First-principles data

According to PBE+D3(BJ), Li4SrSe2I2 (P4/mmm) has a calculated widest gap near the Fermi level of 2.254 eV and a calculated gap between filled and empty levels of 2.254 eV.
At the r²SCAN level, Fe6PtNi (P-6m2) shows a formation energy of 0.0 eV per atom.
According to GGA-PBEsol, In2GaAl3N6 (P31m) has a calculated widest gap near the Fermi level of 1.408 eV and a calculated gap between filled and empty levels of 1.408 eV.
According to r2SCAN+D4, ZnSe (P4/nmm) has a bulk modulus of 25 GPa. Experiment gives ZnSe (cubic, F-43m) a bulk modulus of 59.5 GPa (single crystal, 298 K, from single-crystal elastic constants at constant E).
At the GGA-PBEsol level, a neutral Se vacancy defect (VSe) (site 5 of 7) in Te5Se7 (P1) (36-atom supercell) shows a mean outward shift of the defect site's first shell of neighbours of -0.192 Å and a largest shift of a host atom of 0.449 Å.
At the GGA-PBEsol level, a neutral As-on-Zn antisite (AsZn) in RbZn4As3 (P4/mmm) (relative to the pure elements, supercell of 32 atoms) shows a formation energy of 1.6 eV.
According to GGA-PBEsol, a neutral W vacancy defect (VW) in ordered W0.5Mo0.5Si2 (Cmme) (relative to the pure elements, supercell of 36 atoms) has a formation energy of 3.4 eV.
At the vdW-DF-cx level, Cu (copper) (Fm-3m) shows a density of states within about 0.4 eV of the Fermi level of 0.271 states/eV per atom.
At the GGA-PBEsol level, FePtNi (P3m1) shows a formation energy of 0.0 eV per atom.
At the GGA-PBEsol level, the (001) surface of Ni (Fm-3m) (3.5 Å film) shows a work function of 4.9 eV. As measured, it has a work function of 5.22 eV ((001) face).
At the SevenNet-l3i5 (machine-learned potential) level, PtTe (11-20) (R-3m) (film thickness 4.0 Å) shows a surface energy of 0.8 J/m².
At the SevenNet-l3i5 (machine-learned potential) level, TaNbCP (P-6m2) shows an elastic constant C11 of 249.1 GPa, an elastic constant C12 of 316.2 GPa, an elastic constant C13 of 103.9 GPa, an elastic constant C33 of 582.4 GPa and an elastic constant C44 of 43.08 GPa.
According to r²SCAN, TaW2MoN4 (Amm2) has a formation energy of -0.5 eV per atom.
At the LDA level, Ni6In2BiSb (Pmm2) shows a density of states within about 0.4 eV of the Fermi level of 0.604 states/eV per atom.
At the GGA-PBEsol level, ordered NbAs0.5P0.5 (100) (Imm2) (film thickness 5.0 Å) shows a density of states within about 0.2 eV of the Fermi level of 0.801 states/eV per atom.
At the GFN1-xTB (tight binding) level, AgCu5I6 (Pm) shows a bulk modulus of 51 GPa.
At the GGA-PBEsol level, a neutral Mg self-interstitial (Mg_i) in MgCd4ZnSe6 (Cm) (relative to the pure elements, supercell of 36 atoms) shows a formation energy of 0.3 eV.
According to PBE+D3(BJ), a nanosheet of MgSn3O4 (Amm2) (thickness 1 layer) has a mean distance to the nearest neighbour of 2.104 Å, a height between the outermost atoms of 2.387 Å, a lattice constant a of 3.917 Å and a lattice constant b of 7.552 Å.
According to GGA-PBEsol, a (0001) slab of SnO2 (tin dioxide) (P3221) (film thickness 14.6 Å) has an electron affinity of 5.8 eV. When SnO2 (P42/mnm) is measured, the electron affinity is 4.8 eV.
According to BLYP, Bi incorporated on the Si sublattice (BiSi) in WSiC2 (P63mc) (Bi doping level: 25%) has a density of states within about 0.4 eV of the Fermi level of 0.347 states/eV per atom.
According to GGA-PBEsol, Sr2ZrTiO6 (I4/m) has a lattice constant a of 5.610 Å and a lattice constant c of 8.077 Å.
At the r²SCAN level, a (110) slab of Rb2SiF6 (rubidium hexafluorosilicate) (Fm-3m) (film thickness 6.1 Å) shows a surface energy of 0.2 J/m².
At the GGA-PBEsol level, Al2B2SbP3 (Fmm2) shows a volume of 17 Å³ per atom.
At the vdW-DF-cx level, Pb incorporated on the In sublattice (PbIn) (next to 1 S and 3 Se) in a sheet of In2SSe2 (Pb doping level: 12.5%) (remark: doubtful: the moment doesn't fit the electron count, so bands are partly filled on this k-mesh) shows a net spin moment of the cell of 0.517 μB and a largest spin moment on one atom of 0.102 μB.
According to GGA-PBEsol, the (110) surface of Zn2SO (P4/mmm) (4.7 Å film) has a calculated smallest direct gap of 1.979 eV.
At the GGA-PBEsol level, Ti2Ga (10-10) (P63/mmc) (film thickness 7.8 Å) shows a work function of 3.9 eV.
At the MACE-MPA-0 (machine-learned potential) level, Mg2CdO3 (010) (Immm) (film thickness 4.4 Å) shows a surface energy of 0.6 J/m².
At the WC level, the (110) surface of MoNi4 (I4/m) (12.2 Å film) shows a density of states within about 0.2 eV of the Fermi level of 1.162 states/eV per atom.
At the LDA level, CoAl3 (11-20) (R-3m) (film thickness 8.4 Å) (remark: doubtful: it includes the strain energy of another functional's geometry) shows a surface energy of 1.8 J/m².
At the GGA-PBEsol level, PtNiGe (Pmmn) shows a lattice constant a of 2.796 Å, a lattice constant b of 3.679 Å and a lattice constant c of 7.971 Å.
At the GGA-PBE level, a (100) slab of ZrSiSe (zirconium silicon selenide) (P4/nmm) (film thickness 9.0 Å) (remark: doubtful: it includes the strain energy of another functional's geometry) shows a surface energy of 1.6 J/m².
At the rVV10 level, a nanosheet of W2CrMoO12 (Cm) (thickness 1 layer) shows a calculated band gap of 1.1 eV.